Calculated properties

Calculations on an O vacancy with 2 Y in place of 2 Hf beside it near the interface of amorphous HfO2 on amorphous In2O3 (0.0 Å into the amorphous HfO2 from interface 1) with r2SCAN meta-GGA (remark: one site in one model; shallow levels aren't counted) yield a q for E_VBM ≤ E_F ≤ E_CBM in a-In₂O₃ of 0.00 e.

Calculations on a Ga atom (bonded to 4 O; 3.00 Å from the defect) at an O vacancy (charge 0; the missing O was bonded to 1 Ga and 2 Zn; nearest metals Ga at 1.4 Å, Zn at 1.8 Å, Zn at 1.9 Å, Ga at 2.9 Å and Ga at 3.0 Å) in amorphous phase of InGaZnO₄ (3 K/ps quench) with r2SCAN meta-GGA (remark: not checked against measurements; a learned potential made the glass; with the core hole its sign may differ) yield an initial-state gallium 1s core-electron binding energy minus its mean value in the film without defects of 0.12 eV and a change in the atom's initial-state Ga 1s binding energy on introducing the defect of -0.06 eV.

With B3LYP-D4/C-PCM with 12 explicit outer waters, we obtain for aqueous [Ge(C4H4O6)(OH)3(H2O)]⁻ (octahedral, singlet, ligand bound by 1 alcohol O and 1 carboxyl O, protonated at alcohol O and carboxyl O; ligand, in any protonation state: L-tartrate) a mean bond length from Ge to the ligand's alcohol O of 1.891 Å, a mean coordination bond length ⟨Ge–O(carboxyl)⟩ of 1.963 angstrom, a mean Ge–OH bond distance of 1.870 angstrom, an average Ge–OH₂ bond length of 2.011 angstrom, a total number of HBs donated to the outer solvating waters of 3 and a number of H-bonds accepted from outer-shell waters of 6.

Calculations on the gas-phase dissociation MoO2(OMe)2 → MoO2(OMe) + OCH3 with B2GP-PLYP-D3(BJ)//ωB97X-D3(BJ) (remark: not checked against measurements) yield a BDE at 0 K of 4.29 eV.

Calculations on 4H-SiC (P63mc) with As on 6.25% of the Si sites (3.0×10²¹ cm⁻³) (periodic array of neutral dopants, site beside 4 C (quasi-cubic), at the undoped r2SCAN lattice, site symmetry 3m, no spin-orbit coupling) with r2SCAN meta-GGA (remark: the same calculation in HSE06 missed its lab check; another form is close in energy, and other methods may prefer it; the Fermi level is uncertain) yield a Fermi energy E_F above the valence-band maximum (VBM) of 2.949 eV.

Calculations on C on Si's site in diamond cubic Si (space group Fd-3m) (neutral, 1e20 defects/cm³, 300 K, relaxation-time approximation) with HSE06 (partly with r2SCAN force constants) + T-matrix and Boltzmann transport (remark: the same calculation in r2SCAN missed its lab check) yield a vibrational frequency below which modes carry 50% of the phonon heat flux of 1.9 THz and a mean free path below which phonons carry 50% of the heat of 1300 nm.

With rev-vdW-DF2//r2SCAN+rVV10, we obtain for the reaction SiH3(NiPr2) → SiH2(NiPr2)* + H* (SiH3(NiPr2) = (diisopropylamino)silane) at a full inhibitor layer of aniline (bound by aniline → C6H6N* + ½ H2; 2.6 per nm²) on clean (110) surface of molybdenum (surface cell area 1.54 nm²) (remark: not checked against measurements) a transition-state energy referenced to the reactants at infinite separation of 0.81 eV and an E_TS − E_IS, with the adsorbed state as initial state (IS) of 1.34 eV.

With optB88-vdW//r2SCAN+rVV10, we obtain for benzaldehyde adsorbed on amorphous HfO₂ surface with an OH density of 6.7 nm⁻² (surface cell area 1.19 nm²) (remark: not checked against measurements; one patch of a glass that a learned potential made) a molecular adsorption energy (negative if bound) of -1.40 eV.

With r2SCAN+rVV10, we obtain for HCl on unpassivated, bare Ti(0001) (coverage 0.84 per nm², reacted: split into Cl (on Ti) and H (on Ti), 1 Cl-H bond opened) (remark: the slab's magnetism is unchecked; the slab's magnetism is probably much exaggerated) a nonlocal dispersion contribution to the adsorption energy of -0.17 eV.

With HSE06 on r2SCAN geometries, we obtain for an In atom (bonded to 5 O; 3.12 Å from the defect) at interstitial H (charge +1; as a hydroxyl; nearest metals Zn at 2.3 Å, In at 2.4 Å, Ga at 2.5 Å, Zn at 2.7 Å and In at 3.0 Å) in a-InGaZnO (In:Ga:Zn = 4:2:3) (remark: such values missed their lab check, which had only other elements; a learned potential made the glass; includes a lasting rearrangement of the glass) a ¹¹⁵In NMR quadrupolar coupling parameter C_Q of 139 MHz.

Calculations on the first transition state in the aqueous cleavage of the Si-C bond of Si(OH)F2-CH2SiH3 (a cluster model of SiC or SiCO) by water (3 further explicit waters, in pure water, associative path; at this point: Si-O forms) with ωB97M-V/SMD//B3LYP-D4 yield a WBI(Si–C_leaving) of 0.78, an IAO charge on the central Si atom of 1.90 e, a charge of the departing C atom in the intrinsic atomic orbital basis of -1.13 e and a WBI of the forming Si–O bond of 0.23.

With HSE06 hybrid DFT, we obtain for substitutional Se (Se(C)) in cubic diamond (C) (most favourable atomic arrangement for each defect charge) a (+1/+2) level relative to the valence band maximum of 2.91 eV, a pressure coefficient of the (+2/+1) transition level relative to the valence band maximum of 4 meV/GPa and a pressure coefficient of the energy separation from the (+2/+1) level up to the CBM of 1 meV/GPa.

Calculations on Ta in place of Ti at the head-to-tail 90° domain wall on (101) in tetragonal PbTiO3 (charge +1, defect at (0.5, 0.5, 0.5) of the non-polar parent's cell, one defect per 89 Å² of wall) with PBEsol on r2SCAN+rVV10 geometries (remark: not checked against measurements; the periodic cell distorts the wall's potential step; uncorrected for its images' field, which can attract the wall; a lower bound) yield an overall energy barrier for the domain wall to pass the defect, easier direction of 0.128 eV and a highest overall energy barrier for domain-wall motion past the defect in the harder direction of 0.158 eV.

Calculations on a Si atom (bonded to 2 N and 2 C) of intact adsorbed SiMe2(NMe2)2 on bare monoclinic-phase ZrO₂ (1̄11) substrate (surface coverage 0.75 nm⁻²) with HSE06 ΔSCF on r2SCAN+rVV10 geometries (remark: its lab check passed, but had no case like this) yield an E_B(Si 2p3/2) (adsorbate-free surface E_vac = 0, calibrated to one experimental line) of 106.82 eV.

With HISS, we obtain for an O vacancy whose neighbors include 2 N in place of 2 O, near the interface of a-SiO₂ on a-InGaZnO₄ (0.8 Å from interface 1 on the amorphous InGaZnO₄ side) (remark: one site in one model; a metastable level in HSE06; includes a wider rearrangement of the stack; an unsure charge correction; the same calculation in HSE06 missed its lab check) a +4/+3 trap level above the valence band edge of amorphous InGaZnO₄ of 3.26 eV, a +3/+2 trap level above the valence band edge of amorphous InGaZnO₄ of 2.52 eV and a +2/+1 trap level above the valence band edge of amorphous InGaZnO₄ of 1.48 eV.

With ωB97M-V//ωB97X-D3(BJ), we obtain for electron-impact dissociative attachment of SnH(OH)₃ gas forming Sn(OH)₃ and H⁻ (remark: not checked against measurements) a thermochemical reaction threshold ΔE(0 K) of 2.28 eV.

Calculations on the reaction C (adatom) + Si (top layer) → C (top layer) + Si (adatom) (an adatom's exchange into the top layer) on clean Si(001)-(2×1) surface (2.36 nm² supercell) with rev-vdW-DF2//r2SCAN+rVV10 (remark: not checked against measurements) yield a reaction energy of -0.53 eV.

With optB88-vdW//rev-vdW-DF2, we obtain for MoF₄(ads) → MoF₃(ads) + F(ads) on tetragonal MoSi₂(110) (Mo/Si termination) (remark: the same calculation in rev-vdW-DF2 missed its lab check) an activation barrier relative to the adsorbed reactant of 0.83 eV.

Calculations on a C atom (bonded to 3 H and Si; C-Si 1.84 Å) of intact adsorbed SiMe2(NMe2)2 on dried a-SiO₂ with strained, exposed Si atoms and 1.4 free OH groups per nm² (surface coverage 0.69 nm⁻²) with HSE06 ΔSCF on r2SCAN+rVV10 geometries (remark: not checked against measurements; one small patch, and a learned potential made the glass; the surface is metastable, as it has a lower form) yield a C 1s core-level shift with respect to C bound to 3 H and Si in gaseous bis(dimethylamino)dimethylsilane of 0.69 eV.

With scalar-relativistic PBE0, we obtain for an isolated neutral Mo–Pt atom pair (vs. E_cm, classical scattering on the repulsive part of V(r), lowest state found) (remark: not checked against measurements) a cross section for momentum transfer at an energy of 100 eV of 4.95 Å², a cross section for momentum transfer at an energy of 300 eV of 3.34 Å², a cross section for momentum transfer at an energy of 1000 eV of 1.99 Å² and a cross section for momentum transfer at an energy of 3000 eV of 1.12 Å².

With DFT (PBEsol), we obtain for diffusion of interstitial H in α-Al₂O₃ (path: the lowest for long-range travel, charge +1) (remark: not checked against measurements) an activation energy for migration of 0.85 eV, a migration volume (positive if pressure raises the barrier) of 0.5 Å³, a biaxial strain sensitivity of the activation energy for migration, (001) plane, tension positive of 12 meV/%, a lowest (signed) strain coefficient of the migration energy among orientations, under uniaxial tension along [100] of -17 meV/% and a largest (most positive) strain coefficient of the migration energy among orientations, under uniaxial tension along [100] of 47 meV/%.

Calculations on a W vacancy (V(W)) in WSi₂ (space group No. 139) with r2SCAN meta-GGA yield a defect relaxation volume (225-site supercell) of -3.0 Å³ and a distance from the vacancy to the nearest Si atom of 2.54 angstrom.

Calculations on the protolytic elimination of HCl from WCl₆ + CH₃OH to form W(CH₃O)Cl₅ in the gas phase with transition-state theory with Eckart tunneling on CCSD(T)//ωB97X-D3(BJ) (ωB97X-V for some structures) (remark: the same calculation in ωB97M-V missed its lab check on rates; part of the path wasn't followed, so the barrier may be higher; its basis overbinds saddles with such heavy atoms, so the barrier is probably too low) yield a log10 rate constant (cm3 molecule-1 s-1, 100 °C, high-P limit) of -22.9, a log10 rate constant (cm3 molecule-1 s-1, 200 °C, high-P limit) of -20.9, a log10 rate constant (cm3 molecule-1 s-1, 300 °C, high-P limit) of -19.6 and a log10 rate constant (cm3 molecule-1 s-1, 400 °C, high-P limit) of -18.6.

Calculations on the CH₃N(C)CH₂ adsorbate on Rh(111) with RPBE//rev-vdW-DF2 (remark: the same calculation in rev-vdW-DF2 missed its lab check) yield a formation energy referenced to gas-phase CH₄, NH₃ and H₂ of 4.41 eV.

Calculations on Hf on Ga's site in zinc-blende GaAs (space group F-43m) (net spin 0 μB at charge +1 and 1 μB at charge 0) with HSE06 hybrid DFT yield a (0/+1) level relative to the valence band maximum of 1.28 eV and a (0/+1) level's depth below the conduction band minimum of 0.06 eV.

With r2SCAN meta-GGA, we obtain for C on O's site next to F on O's site in bixbyite In2O3 (space group Ia-3) (charge +1, atom: C with 1 O at 1.57 Å and 3 In at 2.11 to 2.21 Å, part of the defect) a QTAIM atomic charge of C in the ground state of -0.70 e.

Calculations on N-covered Cu(111) at a coverage of 18.2 N atoms/nm², starting from the clean surface (0.66 nm² supercell) with r2SCAN+rVV10 (remark: a rebuilt layer, which a real surface needn't reach) yield a number of cleaved back bonds in the supercell of 66.

Calculations on the band of the N-H stretch of NH bonded to three Ga (one mode per cell) at the reacting site after the step H2O(g) → OH* + H* (at two bonded surface atoms (bare Ga and bare N)) on clean GaN(10-10) (1.3 nm² cell) with DFT (PBEsol) (remark: the product may have lower forms) yield a harmonic normal-mode frequency of 3355 1/cm.

Calculations on the displacement of one H₂O from [Co(H₂O)₆]²⁺(aq) by C₃H₅O₃⁻(aq) to form [Co(C₃H₅O₃)(H₂O)₅]⁺(aq) (ligand, in any protonation state: L-lactate) with r2SCAN-D4/SMD//B3LYP-D4 with 12 explicit outer waters (remark: the same calculation in ωB97M-V/SMD missed its lab check; the method's mean absolute error on like measurements is 1.9 log units) yield a decadic logarithm of the complexation constant at 25 °C of 4.5.

Calculations on gaseous In(SiH3) (name: (silyl)indium) with ωB97M-V//ωB97X-D3(BJ) yield a proportion of Si 3p character in the vertically ionised molecular orbital of 32 %, a proportion of In 5p character in the vertically ionised molecular orbital of 30 %, a proportion of In 5s character in the vertically ionised molecular orbital of 20 %, a proportion of H 1s character in the vertically ionised molecular orbital of 7 %, a proportion of Si 3s character in the vertically ionised molecular orbital of 4 % and a share of the vertical-ionization hole orbital not accounted for by the isolated atoms' occupied shells of 6 %.

Calculations on an O atom (bonded to 3 In and 1 Zn; to 2 In and 1 Zn without the defect; 3.43 Å from the defect) at an O vacancy (charge 0; the missing O was bonded to 4 In; nearest metals In at 1.8 Å, In at 2.2 Å, In at 2.3 Å, In at 2.5 Å and In at 3.7 Å) in amorphous In-Ga-Zn oxide (In:Ga:Zn = 5:1:3) with LAK on r2SCAN geometries (remark: such values missed their lab check; a learned potential made the glass) yield a ¹⁷O quadrupole coupling C_Q (eQV_zz/h) of 2.36 MHz.

With r2SCAN+rVV10, we obtain for the reaction IrCl2(PMe3)* + PMe3(g) → IrCl2(PMe3)2* at the added Ir atom (originally bonded to 3 Ir) on Ir(111) with a single adatom (1.59 nm² supercell) (remark: not checked against measurements; a state may be metastable) a ligand uptake energy (negative = exothermic) of -2.33 eV.